Calculated properties

formula	space group	case	theory	remark	E_vac − E_VBM [eV]
HfPtSSe₃	Pm	two-dimensional crystal, 2-layer	HSEsol	doubtful	5.70
ScInO₃(100) slab	C2/m	slab thickness = 5.8 Å	GGA-PBEsol	-	6.58